Simulation summary

Calculations on orthorhombic FeCrH (No. 51) (+0.75% isotropic strain within the (100) plane) with LAK yield a density of states within about 0.2 eV of the Fermi level of 0.717 states/eV per atom.